We ran LAK on r2SCAN geometries on a Zn atom (bonded to 4 O at 1.99 to 2.05 Å) in amorphous phase of InGaZnO4 (270 K/ps quench) (defect-free quenched configuration #4) (remark: such values missed their lab check; a learned potential made the glass) and found that its electric quadrupole interaction constant C_Q(⁶⁷Zn) is 23.3 MHz.